First-principles data

formula & symmetry & system & theory & remark & result \\
\hline
B3 BeTe & - & - & DFT-PBEsol & - & highest zone-centre vibration of the computed cell 544.0 cm⁻¹ \\
hafnium niobium tantalum germanide HfNb$_{3}$Ta$_{4}$Ge$_{4}$ & Amm2 & - & MACE-MPA-0 (machine-learned potential) & - & highest zone-centre vibration of the computed cell 247.5 cm⁻¹ \\
Br2 Hg1 I2 Ti2 & C2/m & - & DFT (LDA) & - & highest zone-centre vibration of the computed cell 310.1 cm⁻¹ \\
C1 Ge1 Y3 & Pm-3m & - & PET-OMat-S (machine-learned potential) & - & highest zone-centre vibration of the computed cell 498.5 cm⁻¹ \\
Ca1 Mg1 O6 W1 Zn1 & R3 & - & DFT-r2SCAN & - & highest zone-centre vibration of the computed cell 793.8 cm⁻¹; energy of mixing from CaZn2WO6 and CaMg2WO6 in the R3 structure 9.262 meV/atom \\
ordered In$_{1.5}$Ga$_{0.5}$Sb & P-3m1 & - & SevenNet-l3i5 (machine-learned potential) & - & highest zone-centre vibration of the computed cell 94.64 cm⁻¹; energy of mixing from In2Sb and Ga2Sb in the P63/mmc structure 5.179 meV/atom \\
Cd2 Se1 Te3 Zn2 & Amm2 & - & DFT-HSE06 & - & highest zone-centre vibration of the computed cell 180.3 cm⁻¹ \\
magnesium palladium oxide MgPd$_{2}$O$_{3}$ & C2/m & using the MgNi$_{2}$O$_{3}$ cell parameters & PET-OMat-S (machine-learned potential) & - & highest zone-centre vibration of the computed cell 549.4 cm⁻¹ \\
CuInSSe & Cc & - & DFT-HSE06 & - & highest zone-centre vibration of the computed cell 312.3 cm⁻¹ \\
PbSn2Te2Se & C2 & - & PET-OMAD-S (machine-learned potential) & - & highest zone-centre vibration of the computed cell 123.1 cm⁻¹; energy of mixing from PbSn2Te3 and PbSn2Se3 in the Immm structure 9.889 meV/atom \\
CoCuZnAl & Cmm2 & - & SevenNet-0 (machine-learned potential) & doubtful: it relaxed to a cell whose proportions differ from the given one's by over 8% & highest zone-centre vibration of the computed cell 326.0 cm⁻¹ \\
hafnium zirconium selenide HfZr$_{2}$Se$_{6}$ & P-31m & - & rVV10 & - & highest zone-centre vibration of the computed cell 226.3 cm⁻¹ \\
intermetallic ZrTiAgCu & P4mm & - & EAM (force field) & - & highest zone-centre vibration of the computed cell 247.4 cm⁻¹; energy of mixing from Ti2AgCu and Zr2AgCu in the P4mm structure -17.46 meV/atom \\
lanthanum scandium oxide La$_{5}$ScO$_{9}$ & Cm & - & DFT-r2SCAN & - & highest zone-centre vibration of the computed cell 609.8 cm⁻¹ \\
In4NAs3 & Cm & - & PET-OMAD-S (machine-learned potential) & - & highest zone-centre vibration of the computed cell 480.2 cm⁻¹ \\
intermetallic MgHf$_{2}$ & C2/m & - & PET-OMAD-S (machine-learned potential) & - & highest zone-centre vibration of the computed cell 222.1 cm⁻¹ \\